First-principles data

According to DFT-PBEsol, a (001) slab of titanium iron phosphide TiFeP (Pnma) (6.7 Å thick) has a work function of 3.86 eV. According to DFT-PBEsol, a neutral vacant Cd site (Va_Cd) in ZrCd intermetallic (P4/nmm) (supercell of 36 atoms) has a density of states within about 0.4 eV of the Fermi level of 0.739 states/eV per atom. At the r2SCAN+D3(BJ)-ATM level, a (110) slab of NbRhAl2 intermetallic (P4/mmm) (4.1 Å thick) shows a surface energy of 2.10 J/m². At the hybrid DFT (HSE06) level, a (001) slab of calcium iridium silicide CaIr4Si2 (P42/mnm) (7.6 Å thick) shows a calculated band gap of 0.00 eV. At the HSE12s level, KBaBi intermetallic (P63/mmc) shows a calculated band gap of 0.31 eV. At the hybrid DFT (HSE06) level, Fe6PtNi2 intermetallic (C2/m) shows a calculated band gap of 0.00 eV. At the DFT-PBEsol level, Mo at the Zr position (Mo_Zr) in Zr2V3Al intermetallic (R-3m) (Mo doping level: 12.5%) shows a density of states within about 0.4 eV of the Fermi level of 1.377 states/eV per atom. At the SCAN+rVV10 level, Zn2In2PNO2 (Pm) shows a density of states within about 0.4 eV of the Fermi level of 0.065 states/eV per atom. At the DFT (LDA) level, Mn2CoIrNi5 intermetallic (Cm) shows a calculated band gap of 0.00 eV. According to r2SCAN+rVV10+SOC, Pb2CdSe2Te (Immm) (remark: doubtful: it includes the strain energy of another functional's geometry) has a formation energy of -0.50 eV per atom. At the AM05 level, a neutral Al vacancy in Hf3CrAl3Ge2 (P31m) (27-atom cell) shows a density of states within about 0.4 eV of the Fermi level of 0.589 states/eV per atom, a spin polarisation near the Fermi level of -15.58 %, a net spin moment of the cell of 1.831 μB and a largest spin moment on one atom of 1.068 μB. At the hybrid DFT (HSE06) level, the strontium tin sulfide Sr2SnS3 (C2/c) shows a calculated band gap of 2.66 eV. At the PBEsol+DMFT level, a (100) slab of CoNi2Cu intermetallic (I4/mmm) (5.2 Å thick) shows a largest lasting moment of a d shell in the paramagnet of 1.763 μB and a largest instantaneous moment of a d shell of 1.907 μB. At the MACE-MPA-0 (machine-learned potential) level, SnGe (C2/m) shows a formation energy of 0.13 eV per atom. At the DFT-PBEsol level, Hf at the Ca position (Hf_Ca) in CaPtAl intermetallic (P4/nmm) (1 out of 8) shows a density of states within about 0.4 eV of the Fermi level of 0.559 states/eV per atom. At the DFT-PBEsol level, Ti2MnIn intermetallic (P4/mmm) shows a bulk modulus of 133 GPa. According to DFT-PBEsol, Al at the Ga position (Al_Ga) in iron gallium silicide Fe6GaSi (P4/mmm) (1 out of 4) has a substitution energy of -0.35 eV. According to PET-MAD-S 1.6+D3(BJ) (machine-learned potential), HgGeSe (Pmn21) has a volume of 26.0 Å³ per atom. At the hybrid DFT (HSE06) level, Cd substituting for Ta (site 1 of 2) in 6R-TaSe2 (R3m) (1 in 8) (remark: doubtful: the cells may differ in a second way, such as a distortion that only some of them made, so their differences needn't come from the stated change) shows a density of states within about 0.4 eV of the Fermi level of 0.358 states/eV per atom. At the r2SCAN-L level, the copper chromium sulfide Cu2CrS4 (I-42m) shows a mean electron effective mass of 1.66 electron masses. At the TPSS level, PoSbBr (P3m1) (remark: doubtful: it includes the strain energy of another functional's geometry) shows a formation energy of -0.35 eV per atom. At the SCAN+rVV10 level, a neutral B interstitial (B_i) in barium zinc germanide Ba3Zn4Ge2 (C2/m) (27 atoms per supercell, pure elements as reference) (remark: doubtful: it includes the strain energy of another functional's geometry) shows a formation energy of 1.86 eV. According to hybrid DFT (HSE06), Pb at the Sr position (Pb_Sr) in distrontium copper trioxide (Immm) (1 out of 10) has a density of states within about 0.4 eV of the Fermi level of 0.095 states/eV per atom. According to DFT (r2SCAN), a (110) slab of MoCr intermetallic (Pm-3m) (8.4 Å thick) has a density of states within about 0.2 eV of the Fermi level of 1.016 states/eV per atom.